DFT results

PBE+D3(BJ) run on monoclinic NbGaS2Se2 [#10] finished: density of states within about 0.2 eV of the Fermi energy = 0.270 states/eV per atom
PBE+D3(BJ) run on hexagonal NbLiNCl [#187], +1.6% biaxial strain in the (0001) plane finished: a = 3.107 Å, c-axis length = 12.48 Å, density ρ = 4.752 g cm⁻³, mean nearest-neighbor separation = 2.251 Å, shortest bond length from Cl to its first coordination sphere = 2.573 Å, maximum first-shell bond length around chlorine = 2.573 Å
r2SCAN run on WGeSi [Cm], +3% uniaxial strain along [010], other dimensions held finished: mean nearest-neighbor separation = 2.617 Å, shortest bond length from W to its first coordination sphere = 2.616 Å, maximum first-shell bond length around tungsten = 2.729 Å
HSE06@PBE run on tetragonal CsSbNb2O7 [#123] finished: computed lowest direct band-gap energy E_dir = 3.844 eV
PBEsol run on hexagonal ordered Mg0.5Zn0.5Se [#186] (remark: doubtful: it includes the strain energy of another functional's geometry) finished: ΔE_f = -0.85 eV atom⁻¹
PBEsol run on YAlO3 [R-3c], -2.4% uniaxial strain along [0001] finished: computed band gap E_g = 4.90 eV
EAM (force field) run on orthorhombic NiPtCo2 [#65], -1.5% uniaxial strain along [001] finished: strain energy = 1.463 meV atom⁻¹, σ (uniaxial, tension positive) = -2.646 GPa
PBEsol run on tetragonal VTa3S10 [#99] finished: density of states within about 0.4 eV of the Fermi energy = 0.487 states/eV per atom, spin polarization near the Fermi level = 18.70 %, maximum site-projected spin moment = 0.787 μ_B
GFN1-xTB (tight binding) run on hexagonal Ni6ZrSi6 [#191] finished: mean atomic volume = 14.2 Å³/atom
PBEsol run on Ta3VN4O4 [Cm], on the lattice of Ta3NbN4O4 finished: computed lowest direct band-gap energy E_dir = 1.293 eV
PBEsol run on tetragonal ordered K0.5Na0.5AlTe2 [#97], +1.5% uniaxial strain along [001] finished: a = 8.294 Å, c-axis length = 6.946 Å, density ρ = 4.355 g cm⁻³, mean nearest-neighbor separation = 2.859 Å, shortest bond length from Te to its first coordination sphere = 2.654 Å, maximum first-shell bond length around tellurium = 2.654 Å
MACE-MPA-0 (machine-learned potential) run on rhombohedral HgSn3Se4 [#166] finished: ΔE_f = -0.36 eV atom⁻¹